Simulation summary

B1 In1 N2 (P3m1) | DFT (PBE) | cell volume per atom 10.7 Å³/atom
As2 Ba2 Hg3 O2 (I4/mmm) | r2SCAN meta-GGA (remark: doubtful: it includes the strain energy of another functional's geometry) | formation energy per atom -1.05 eV/atom
YGaAlN3 (Imm2), +0.8% biaxial strain in the (001) plane | PET-OMat-S (machine-learned potential) | cell volume per atom 11.3 Å³/atom
Bi2 S3 (Pnma), +2% uniaxial strain along [010], other dimensions held | DFT-LDA | harmonic average of the effective mass of holes over crystal directions 1.651 m_e
Mg2Hg3Te5 (Imm2), +0.75% shear strain between [100] and [010] | DFT-LDA | calculated E_gap 0.31 eV
InGaAl2N4 (P-6m2), at 8 GPa | r2SCAN meta-GGA | harmonic average of the effective mass of holes over crystal directions 0.595 m_e
Ge3Si (P-4m2) | DFT (PBE) (remark: without LO-TO splitting) | ω_max(Γ) 380 1/cm
Ge1 Sn1 (C2/m), +3% biaxial strain in the (010) plane | rSCAN (remark: doubtful) | average electron speed at the Fermi level 10.02 10⁵ m/s
Al4 As5 Ga1 (Cm) | DFT (PBEsol) | formation energy per atom -0.41 eV/atom
Cs2PtI3F3 (Fmm2) | r2SCAN meta-GGA | cell volume per atom 34.3 Å³/atom
HfZr3O8 (Pmm2) | GLLB-SC (remark: doubtful) | harmonic average of the effective mass of holes over crystal directions 1.447 m_e
As1 P1 Te3 (C2/m) | PET-OMAD-S+D3(BJ) (machine-learned potential) | frequency of the lowest Γ-point optical mode (negative values denote imaginary frequencies) 51.92 1/cm
Ca2 Co1 Ni6 P4 (Pmn21) | DFT (PBE) | cell volume per atom 13.4 Å³/atom
Gd2 In4 O15 Sr6 (C2) | PBE+U | unit-cell parameter a 17.34 Å | unit cell dimension b 6.019 Å | c 8.612 Å | conventional unit-cell parameter β 90.30 deg
Co1 Cu1 Ni1 Pt1 (Pmmm) | DFT-LDA | unit-cell parameter a 3.562 Å | unit cell dimension b 3.592 Å | c 3.615 Å | density 13.51 g/cm3 | average distance from each atom to its closest neighbor 2.529 Å | minimum first-shell distance around Ni 2.529 Å
Cr2 I2 O1 Se1 (Pmm2) | rev-vdW-DF2 | cell volume per atom 23.7 Å³/atom